{"compound": "MgY2Rh2", "space_group": "Immm, no. 71", "method": "LDA (VWN)", "calculated band gap [eV]": 0.0}
{"compound": "Fe3AlSi2", "space_group": "P4/mmm, no. 123", "method": "HISS", "calculated band gap [eV]": 0.0}
{"compound": "SrCuZnGa2", "space_group": "I-4m2", "system": "on the lattice of SrAuZnGa2", "method": "HSE06", "calculated band gap [eV]": 0.0}
{"compound": "MoIrGe", "space_group": "Imma", "method": "HISS", "calculated band gap [eV]": 0.0}
{"compound": "Fe2CoPtNi2", "space_group": "P4mm, no. 99", "system": "(110) plane strained biaxially by -0.8%", "method": "PBEsol", "calculated band gap [eV]": 0.0}
{"compound": "YPt6B2", "space_group": "P6/mmm, no. 191", "system": "same cell size and shape as CaPt6B2", "method": "PBEsol", "calculated band gap [eV]": 0.0}
{"compound": "InGa2P2As", "space_group": "I-4m2, no. 119", "system": "0.5 GPa", "method": "HSE12", "calculated band gap [eV]": 1.9}
{"compound": "LaGa", "space_group": "P21/m, no. 11", "method": "HSE03", "calculated band gap [eV]": 0.0}